{"compound": "HfAl", "space_group": "Cmcm", "system": "Al on Hf's site", "method": "RPBE + dilute-defect thermodynamics", "remark": "not checked against measurements", "effective formation energy at low temperature (stoichiometric crystal) [eV]": 1.18}
{"compound": "gas-phase dissociative electron attachment e⁻ + TaCl(NMe2) → TaCl⁻ + NMe2", "method": "PBE0-D3(BJ)//ωB97X-D3(BJ)", "remark": "not checked against measurements; a ground state's spin is unsure", "thermochemical threshold energy at 0 K [eV]": 3.08}
{"compound": "the reaction Ru(CH2CHCH2)(cod)* → Ru(cod)* + CH2CHCH2* on Ru(0001)", "system": "cod: 1,5-cyclooctadiene", "method": "rev-vdW-DF2", "remark": "this method puts whole depositions too far uphill", "reaction energy (each species adsorbed separately) [eV]": -0.22}
{"compound": "elementary step SiClN(CH3)2* → SiN(CH3)2* + Cl* at the Ni/Si-terminated (111) surface of NiSi", "method": "rev-vdW-DF2", "Si-Cl distance in the transition state (breaking bond) [Å]": 2.94, "magnitude of the transition state's imaginary frequency (rigid slab) [cm-1]": 85, "net Bader charge on the adsorbate in the transition state [e]": -0.79, "zero-point correction to the forward barrier [eV]": -0.02}
{"compound": "single Ta atom on freestanding GaS monolayer with one S vacancy in the top S layer", "method": "rev-vdW-DF2 on r2SCAN+rVV10 geometries", "remark": "the same calculation in r2SCAN+rVV10 missed its lab check", "binding energy (at its deepest site, against the free atom, positive if bound) [eV]": 6.19, "energy relative to an adatom on the pristine sheet (at its deepest site) [eV]": -3.00}
{"compound": "BF3 adsorbed on Mo(111)", "method": "rev-vdW-DF2", "remark": "this method missed its lab check", "adsorption energy (negative if bound) [eV]": -1.17, "formation energy (against HF(g), BH3(g) and H2(g)) [eV]": -5.32}
{"compound": "germanium (Ge)", "space_group": "Fd-3m, cubic", "system": "hafnium at a substitutional germanium site at the extrinsic stacking fault on the (111) plane, charge state 0", "method": "r2SCAN (VASP)", "remark": "not checked against measurements", "segregation energy (on the site nearest the fault plane, negative if bound) [eV]": -0.097, "segregation energy (on the lowest site near the fault, negative if bound) [eV]": -0.142, "change in the fault energy per 1% of sites (estimated for a dilute random solution) [mJ/m²]": -9.0}
{"compound": "a-InGaO (In:Ga = 2:1)", "system": "In atom (with a share of the trapped electrons; neighbours O at 2.14, 2.18, 2.32, 2.33 and 2.36 Å; nearest metal Ga at 2.64 Å; 5.54 Å from the defect) at an O vacancy holding one H (charge -1; as H on metal; the missing O was bonded to 2 In and 1 Ga; nearest metals In at 1.8 Å, In at 2.2 Å, Ga at 2.9 Å, Ga at 3.2 Å and Ga at 3.2 Å)", "method": "r2SCAN", "remark": "a learned potential made the glass; it may ionize in a larger cell; metals trap two of the electrons, and in HSE06 such forms are almost never as stable as charge +1", "gain of s electrons in the atom's sphere (relative to the same atom without the defect)": 0.10}
{"compound": "copper (Cu)", "space_group": "Fm-3m, cubic", "system": "under uniaxial tension along [110], all other stress components relaxed", "method": "r2SCAN", "distance between the Cu-Cu neighbours that the load stretches most (at 8.8% tensile strain) [Å]": 2.748, "distance between the Cu-Cu neighbours that the load stretches most (at 10% tensile strain) [Å]": 2.779}
{"compound": "gaseous CO2", "system": "name: carbon dioxide", "method": "r2SCAN-D4//ωB97X-D3(BJ)", "remark": "not checked against measurements; the ion is at best metastable", "adiabatic electron affinity [eV]": -0.42, "anion vertical detachment energy [eV]": 1.13}
{"compound": "an isolated pair of neutral K and Ca atoms", "system": "lowest electronic state found, relative to the separate atoms", "method": "scalar-relativistic r2SCAN", "remark": "not checked against measurements", "interaction energy (0.5 Å apart) [eV]": 863.1, "interaction energy (0.6 Å apart) [eV]": 526.7, "interaction energy (0.7 Å apart) [eV]": 338.2, "interaction energy (0.8 Å apart) [eV]": 213.4, "interaction energy (0.9 Å apart) [eV]": 136.7, "interaction energy (1 Å apart) [eV]": 93.29}
{"compound": "symmetrical tilt grain boundary (22-41)[1-100] in hcp osmium", "method": "PBEsol", "remark": "not checked against measurements", "work of separation [J/m²]": 6.69}